HfTi5Si6 [Pmmm]
functional: GGA-PBE
remark: doubtful: it includes the strain energy of another functional's geometry
E_form: -0.50 eV/atom